Task: estimate the ωB97M-V//ωB97X-D3(BJ) result for the gas-phase dissociative electron attachment e⁻ + GaEtCl2 → GaEtCl⁻ + Cl (remark: not checked against measurements).
Answer: thermochemical reaction threshold ΔE(0 K) 2.47 eV